First-principles data

Q: What does DFT (PBEsol) give for wurtzite AlN with Zn on 12.5% of the cation sites and Ti on 12.5% of the cation sites (stress-free, one quasi-random Al36Zn6Ti6N48 cell, single domain) (remark: not checked against measurements)?
A: The piezoelectric constant e33 is 1.84 C/m², the piezoelectric constant e31 is -0.64 C/m², the piezoelectric constant e15 is -0.28 C/m² and the piezoelectric constant e31,f of a clamped film is -1.43 C/m².